DFT results

According to DFT (PBEsol), the substitutionally Ti-doped Σ5 (210)[001] symmetric tilt GB in fcc Cu (GB area per Ti atom 0.14 nm², pulled perpendicular to the GB at 0 K with Poisson contraction suppressed, GBs spaced 12 Å apart in a 30-site bicrystal of minimum transverse size 3.6 Å) (remark: not checked against measurements; the boundary with Ti rearranged before its highest stress) has a change in ideal tensile strength relative to the clean grain boundary of -11.5 %.